DFT results

Task: estimate the r2SCAN+rVV10 result for K₅H₃Br₂ [C2/m, monoclinic].
Answer: effective hole mass parallel to b 4.5 m_e, hole effective mass along the a axis 6.7 m_e and out-of-plane hole effective mass (⊥ ab) 20 m_e

Q: What does r2SCAN+rVV10 give for C₁₀H₁₄N₂O₈P₂Zn₂ [P2₁/c, monoclinic]?
A: The effective hole mass parallel to b is 40 m_e.

Q: What does r2SCAN+rVV10 give for InKI₂ [P4/mmm, tetragonal]?
A: The basal-plane hole effective mass is 0.27 m_e and the m_h* (∥ c) is 0.26 m_e.

Task: estimate the r2SCAN+rVV10 result for Cs₂Se [Fdd2, orthorhombic].
Answer: hole effective mass along the a axis 3.0 m_e, m_h* (∥ c) 7.7 m_e and effective hole mass parallel to b 13 m_e

Task: estimate the r2SCAN+rVV10 result for C₁₃H₂₁NO₂ [P1̄, triclinic].
Answer: hole mass 6° off the a-axis 3.8 m_e and effective hole mass along a direction 7 degrees from the crystallographic b axis 26 m_e

Q: What does r2SCAN+rVV10 give for PbTlPS₄ [Pnma, orthorhombic]?
A: The hole effective mass along the a axis is 1.3 m_e, the effective hole mass parallel to b is 1.6 m_e and the m_h* (∥ c) is 1.8 m_e.

Q: What does r2SCAN give for PaBa₂N₃ [C2/m, monoclinic]?
A: The hole eff. mass (3° from [101̄]) is 0.46 m_e, the m_h* along [101] is 1.2 m_e and the effective hole mass parallel to b is 1.4 m_e.

Task: estimate the r2SCAN+U result for CaNiPdO4 [Imma].
Answer: hole effective mass along the a axis 0.71 m_e

Task: estimate the r2SCAN+rVV10 result for K3PaSn2Te6 [C2/m].
Answer: effective hole mass parallel to b 0.57 m_e and hole effective mass along the a axis 0.57 m_e

Q: What does r2SCAN give for AlPO4 [Ima2]?
A: The m_h* (∥ c) is 1.8 m_e.

Q: What does r2SCAN+rVV10 give for C₁₈H₁₆FNO₂S₂ [P1̄, triclinic]?
A: The hole mass 10° off the bc-plane normal is 2.6 m_e and the hole eff. mass (10° from [011]) is 8.1 m_e.

Q: What does r2SCAN give for Pd₂BaO₃ [I4₁/amd, tetragonal]?
A: The basal-plane hole effective mass is 2.0 m_e and the m_h* (∥ c) is 5.3 m_e.

Q: What does r2SCAN+U give for Ni₃VO₈As [C2/m, monoclinic]?
A: The m_h* (∥ c) is 2.6 m_e, the effective hole mass parallel to b is 4.1 m_e and the hole effective mass along the a axis is 42 m_e.

Task: estimate the r2SCAN+U+rVV10 result for Fe₃Cs₆Br₁₄ [P1, triclinic].
Answer: hole effective mass along the a axis 9.4 m_e

Task: estimate the r2SCAN+rVV10 result for SBr₄ [Ama2, orthorhombic].
Answer: hole effective mass along the a axis 0.63 m_e, m_h* (∥ c) 3.0 m_e and effective hole mass parallel to b 24 m_e

Q: What does r2SCAN give for Pa2MoO6 [I4/mmm]?
A: The basal-plane hole effective mass is 3.0 m_e.

Q: What does r2SCAN+rVV10 give for Na2BaPuCl8 [P2/m]?
A: The m_h* (∥ c) is 0.47 m_e, the m_h* (⊥ bc plane) is 6.1 m_e and the effective hole mass parallel to b is 47 m_e.

Task: estimate the r2SCAN result for Ca2ZnO3 [Immm].
Answer: effective hole mass parallel to b 0.90 m_e, hole effective mass along the a axis 2.2 m_e and m_h* (∥ c) 5.2 m_e

Task: estimate the r2SCAN+rVV10 result for C₁₄H₁₁N₃O₄ [P2₁, monoclinic].
Answer: hole effective mass along the a axis 0.95 m_e

Task: estimate the r2SCAN result for GaBi₂₅O₃₉ [P1, triclinic].
Answer: effective hole mass along a direction 8 degrees from the crystallographic b axis 1.8 m_e, hole mass 9° off the bc-plane normal 2.6 m_e and m* of holes at 6° from the normal to (001) 4.2 m_e

Q: What does r2SCAN give for RhFrF₄ [C2/c, monoclinic]?
A: The effective hole mass parallel to b is 4.1 m_e, the m_h* (∥ c) is 4.2 m_e and the m_h* (⊥ bc plane) is 10 m_e.

Task: estimate the r2SCAN+U result for double perovskite WFeCa₂O₆.
Answer: effective hole mass parallel to b 2.8 m_e

Task: estimate the r2SCAN result for LiMgN₂H₁₈B₃ [P6₃/m, hexagonal].
Answer: basal-plane hole effective mass 4.5 m_e and m_h* (∥ c) 5.0 m_e

Q: What does r2SCAN+rVV10 give for NpYTl₂Cl₈ [P2/m, monoclinic]?
A: The hole mass 8° off the bc-plane normal is 21 m_e.

Q: What does r2SCAN give for K₃O₃N [I4cm, tetragonal]?
A: The basal-plane hole effective mass is 9.1 m_e and the m_h* (∥ c) is 0.81 m_e.

Q: What does r2SCAN+U give for CeAc(BO3)2 [C2/c]?
A: The effective hole mass along a direction tilted 2° from the c axis is 42 m_e.

Task: estimate the r2SCAN result for Rb2Pu3RuO12 [P2].
Answer: m_h* along [101̄] 2.6 m_e and hole eff. mass (21° from [101]) 5.8 m_e

Q: What does r2SCAN give for IrSr₂Li₃O₆ [P1̄, triclinic]?
A: The hole eff. mass (9° from [111̄]) is 11 m_e and the m_h* along [11̄1] is 14 m_e.

Task: estimate the r2SCAN result for Ba₄CaCu₂O₉C [Amm2, orthorhombic] (remark: Its Cu is formally divalent, but has no moment here. Opposed spins weren't tried, and may lie lower and have a far wider gap, so this state and its values may be false).
Answer: m_h* (∥ c) 3.7 m_e, effective hole mass parallel to b 3.8 m_e and hole effective mass along the a axis 19 m_e

Task: estimate the r2SCAN+rVV10 result for Na3Ca3AlSb4 [P63mc].
Answer: basal-plane hole effective mass 0.79 m_e and m_h* (∥ c) 0.16 m_e

Task: estimate the r2SCAN+U result for CrYO₄ [P2₁/c, monoclinic].
Answer: hole mass 4° off the a-axis 2.1 m_e, effective hole mass parallel to b 4.1 m_e and m* of holes at 4° from the normal to (001) 11 m_e

Q: What does r2SCAN+rVV10 give for InCsSe₂ [C2/c, monoclinic]?
A: The effective hole mass parallel to b is 0.96 m_e, the hole effective mass along the a axis is 0.96 m_e and the out-of-plane hole effective mass (⊥ ab) is 37 m_e.